When In3Ga2B2P7 [R3m, no. 160] is calculated with DFT (PBEsol), the incompressibility is 83 GPa. We ran SevenNet-0 (machine-learned potential) on CoNi2Ru [I4/mmm, no. 139] and found that its incompressibility is 224 GPa.